Q: What does HISS give for Zn3AlGa4 (R-3m) (remark: doubtful: the cell and its end members may not have kept one structure)?
A: The alloy formation enthalpy from the R-3m parent compounds Zn3Ga5 and Zn3Al5 is 22.41 meV atom⁻¹.